DFT results

| compound | symmetry | theory | remark | hole conductivity effective mass (directional harmonic mean) [m₀] |
|---|---|---|---|---|
| ZrP$_{2}$O$_{6}$F$_{2}$ | P$\bar{3}$m1 | r2SCAN+D3(BJ) | doubtful | 2.215 |